## Te<sub>2</sub>Se in R3m, ultrathin sheet, 1L
HSE06+D3(BJ) results
average electron effective mass: 0.11 m_0

## Cs<sub>2</sub>GeCl<sub>5</sub>Br in I4mm
MS1 results
average electron effective mass: 0.72 m_0

## PuK<sub>2</sub>Cl<sub>6</sub> in C2/m
DFT-PBEsol results
remark: doubtful
average electron effective mass: 3.81 m_0

## HgP<sub>2</sub> in Pna2<sub>1</sub>
HISS results
average electron effective mass: 0.55 m_0

## BiBaSbB<sub>2</sub>O<sub>7</sub> in R3
PBEsol+D3(BJ) results
average electron effective mass: 0.57 m_0

## BeLiNaGeSe<sub>4</sub> in I-4
DFT-PBEsol results
average electron effective mass: 0.66 m_0

## Sr<sub>2</sub>Li<sub>2</sub>AsP in Pmc2<sub>1</sub>
WC results
average electron effective mass: 0.46 m_0

## AlGa<sub>3</sub>Sc<sub>2</sub>N<sub>6</sub> in Cmmm
r2SCAN+rVV10 results
average electron effective mass: 0.27 m_0

## NiCO<sub>5</sub> in P1
LDA+U results
remark: doubtful: the run may have ended in a false, metastable or unconverged electronic or spin state
average electron effective mass: 4.10 m_0

## CdK<sub>2</sub>GeSe<sub>4</sub> in I-4
DFT-PBEsol results
average electron effective mass: 0.26 m_0

## In5Cl3I2 in C2/m
DFT-r2SCAN results
average electron effective mass: 0.30 m_0

## ZnLiCl<sub>3</sub> in Cmc2<sub>1</sub>
DFT (LDA) results
average electron effective mass: 0.43 m_0

## Be2Zn3SSe4 in Imm2
DFT-PBEsol results
average electron effective mass: 0.17 m_0

## Al<sub>2</sub>Ga<sub>2</sub>PSbAs<sub>2</sub> in Pm
DFT-r2SCAN results
average electron effective mass: 0.16 m_0

## Li<sub>2</sub>TeI<sub>6</sub> in R-3, ultrathin sheet, layer count 2
PBEsol+D3(BJ) results
remark: doubtful
average electron effective mass: 0.60 m_0

## ordered Sb<sub>2</sub>S<sub>0.5</sub>Te<sub>2.5</sub> in Cm
r2SCAN+D4 results
remark: doubtful: the gap is so narrow that the bands may be inverted
average electron effective mass: 0.17 m_0

## BiLuYSbO<sub>8</sub> in C2
TASK results
average electron effective mass: 0.55 m_0

## BiGaPt<sub>2</sub>Hf<sub>2</sub> in I-42d
DFT (LDA) results
average electron effective mass: 0.69 m_0

## Ga<sub>2</sub>Ge<sub>2</sub>TeS in P2/m
TASK results
average electron effective mass: 0.16 m_0

## K2Sc2TeSeS2 in Cm, no. 8
WC results
remark: doubtful
average electron effective mass: 0.67 m_0

## ZrNa<sub>2</sub>TeO<sub>6</sub> in R-3
DFT-PBEsol results
average electron effective mass: 0.52 m_0

## K2CdGeSe3S in Cm
SCAN results
average electron effective mass: 0.53 m_0

## Rb<sub>5</sub>H<sub>3</sub>Cl<sub>2</sub> in C2/m
TASK results
remark: doubtful
average electron effective mass: 0.79 m_0

## WMgO<sub>4</sub> in C2/c
vdW-DF-cx results
average electron effective mass: 2.63 m_0

## Pt<sub>3</sub>HfS<sub>8</sub> in C2/m, ultrathin sheet, 1L
r2SCAN+D3(BJ) results
average electron effective mass: 0.33 m_0

## ZrTeS<sub>4</sub> in P2/m
r2SCAN+rVV10 results
remark: doubtful
average electron effective mass: 0.28 m_0

## AlAsSiS in P3m1
MS-PBEl results
average electron effective mass: 0.61 m_0

## AsP<sub>5</sub> in Cm, ultrathin sheet, layer count 3
DFT (LDA) results
average electron effective mass: 0.18 m_0

## HgCdMg<sub>2</sub>Se<sub>4</sub> in I-4
DFT-r2SCAN results
average electron effective mass: 0.16 m_0

## Th<sub>2</sub>NSbO in I-4m2
SCAN+rVV10 results
remark: doubtful
average electron effective mass: 0.23 m_0

## Ba3SiO5 in P-43m
PBEsol+D4 results
average electron effective mass: 0.41 m_0

## MgCa<sub>5</sub>Se<sub>6</sub> in P-62m
DFT-PBEsol results
average electron effective mass: 0.29 m_0